First-principles data

## Cs3H2Br (P-3m1), neutral H vacancy, 24-atom cell, from the pure elements
MS0 results
remark: doubtful: it includes the strain energy of another functional's geometry
E_f: 0.91 eV

## (0001)-oriented CuFeO3 surface (R-3), 9.1-Å-thick slab
DFT-PBEsol results
remark: not the ground state
total magnetic moment per atom: 0.57 μB per atom

## Ge3Si2Sn3 (Pm), substitutional arsenic impurity at the tin site (As_{Sn}) (next to 2 Ge, 1 Si and 1 Sn), sublattice concentration 1/12
DFT-HSE06 results
density of states within about 0.4 eV of the Fermi energy: 0.154 states/eV per atom

## CuI3 (P-1)
HSE03 results
density of states within about 0.4 eV of the Fermi energy: 0.455 states/eV per atom